niobium(II) sulfide (P-6m2, no. 187), substitutional Fe on the Nb site, 5.56% Fe doping
functional: GGA-PBEsol
density of states within about 0.4 eV of the Fermi energy: 0.541 states/eV per atom

CaPd2Au4 (I4/mmm), Cd substituting for Au, 1 in 16
functional: HSE
density of states within about 0.4 eV of the Fermi energy: 0.239 states/eV per atom

Pt3TeS2Se3 (Cm), neutral S-on-Se antisite (site 3 of 3), 27-atom cell
functional: HISS
density of states within about 0.4 eV of the Fermi energy: 0.050 states/eV per atom

ZrCoZn (P-62m), (10-10) surface, 17.6 Å film
functional: r²SCAN
mean distance to the closest neighbouring atom: 2.513 Å
film thickness measured between the outermost atomic centers: 16.13 Å
shortest interatomic distance: 2.411 Å

Co2P (Cm)
functional: r²SCAN
cell length a: 8.852 Å
b: 9.832 Å
length of lattice vector c: 6.640 Å

ScCu4P2 (P42/mnm, no. 136), neutral Sc vacancy, 28-atom supercell
functional: r²SCAN
average outward relaxation of the first-neighbor shell around the defect: 0.005 Å
maximum host-atom displacement: 0.087 Å

VRu3Ge2 (P4/mmm, no. 123), (101) surface, 5.7-Å-thick slab
functional: r²SCAN
density of states within about 0.2 eV of the Fermi energy: 0.781 states/eV per atom
maximum local spin moment: 0.000 μ_B

TlTaF6 (R-3m, no. 166)
functional: HSE
calculated direct band gap: 6.327 eV
hole effective mass (harmonic mean over directions): 1.431 m_e

Lu2Zr2O7 (C2/m), (110) surface, 5.4 Å film
functional: HISS
calculated direct band gap: 5.576 eV

perovskite lanthanum titanium trioxide (Pnma, no. 62), substitutional P on the O site (4-fold site), sublattice concentration 1/24
functional: GGA-PBEsol
substitution energy E_sub: 5.3 eV

Cd4ZnS5 (Imm2), (100) surface, 6.1 Å film
functional: HSE
calculated energy gap: 2.8 eV

YNi2Cu4 (I4/mmm, no. 139), (101) surface, 3.8-Å-thick slab
functional: r²SCAN
mean distance to the closest neighbouring atom: 2.414 Å
film thickness measured between the outermost atomic centers: 2.342 Å
shortest interatomic distance: 2.293 Å

V3P (Pm-3n, no. 223), substitutional Se on the P site, sublattice concentration 1/8
functional: r²SCAN+SOC
density of states within about 0.4 eV of the Fermi energy: 0.614 states/eV per atom

AuGaS2 (R-3m, no. 166), substitutional Br on the S site, 25% Br doping
functional: r²SCAN+rVV10
calculated largest gap near EF: 0.324 eV
calculated E_gap (HOMO-LUMO): 0.000 eV

HfNb2Cr2N5 (R3m, no. 160), substitutional Co on the Cr site (site 1 of 2), sublattice concentration 1/8
functional: GGA-PBEsol
density of states within about 0.4 eV of the Fermi energy: 0.372 states/eV per atom
spin polarization near the Fermi level: -19.26 %
maximum local spin moment: 2.088 μ_B

Na2CdTiO4 (I-4, no. 82), (100) surface, 7.6-Å-thick slab
functional: HSE
mean distance to the closest neighbouring atom: 1.941 Å
film thickness measured between the outermost atomic centers: 7.030 Å
shortest interatomic distance: 1.700 Å

La2Pd4InGe3 (P-4m2, no. 115), neutral Pd on the Ge site (4-fold site), 30-atom supercell, elemental reference states
functional: r²SCAN
defect formation enthalpy ΔHf: 0.3 eV

Cd2Zn3S3Se2 (Cm, no. 8), neutral S vacancy (next to 4 Zn), 30-atom supercell
functional: HSE
average outward relaxation of the first-neighbor shell around the defect: -0.122 Å
maximum host-atom displacement: 0.678 Å

HfRh2Co (P4/mmm), neutral Rh-on-Hf antisite, 32-atom cell, from the pure elements
functional: rMS-RPBEl
remark: doubtful: it includes the strain energy of another functional's geometry
defect formation enthalpy ΔHf: 4.1 eV

calcium dioxide (Pna21, no. 33), (100) surface, 14.0-Å-thick slab
functional: PBEsol+D3(BJ)
EA: 1.0 eV

Sc3Pd7 (C2/m, no. 12), (100) surface, 14.1-Å-thick slab
functional: GGA-PBEsol
density of states within about 0.2 eV of the Fermi energy: 0.387 states/eV per atom

KClF2 (R-3m, no. 166), (11-20) surface, 6.5-Å-thick slab
functional: DFT-LDA
VBM depth below vacuum: 6.2 eV

CsIrS2 (P63/mmc, no. 194), (11-20) surface, 5.6-Å-thick slab
functional: GGA-PBEsol
E_surf: 0.8 J/m²

Mn4Co3Ni (P4/mmm)
functional: HSE
calculated energy gap: 0.0 eV

Si6CGe5 (C2)
functional: GGA-PBEsol
enthalpy of formation: 0.1 eV per atom

Cd3Zn2Se2Te3 (Imm2, no. 44)
functional: PET-OMat-S (machine-learned potential)
enthalpy of formation: -0.5 eV per atom

Mn4Co5Ga (P4/mmm, no. 123)
functional: r²SCAN
density of states within about 0.4 eV of the Fermi energy: 0.743 states/eV per atom
spin polarization near the Fermi level: 48.72 %
maximum local spin moment: 3.123 μ_B

Sc2ZrZn (P4/mmm, no. 123), neutral Zr on the Zn site, 32-atom supercell
functional: r²SCAN
average outward relaxation of the first-neighbor shell around the defect: 0.038 Å
maximum host-atom displacement: 0.112 Å

La6RuSn2 (P-62m), (10-10) surface, 21.8 Å film
functional: optB88-vdW
density of states within about 0.2 eV of the Fermi energy: 1.124 states/eV per atom

CsTl2NbTe4 (I-42m, no. 121), (100) surface, 16.4-Å-thick slab
functional: MACE-MPA-0 (machine-learned potential)
E_surf: 0.1 J/m²

Co3Cu2Al2 (R3m), (11-20) surface, 5.2 Å film
functional: GGA-PBEsol
density of states within about 0.2 eV of the Fermi energy: 0.848 states/eV per atom
spin polarization near the Fermi level: -49.53 %
maximum local spin moment: 1.844 μ_B

YPt4Ge (Pmma, no. 51)
functional: HISS
calculated energy gap: 0.0 eV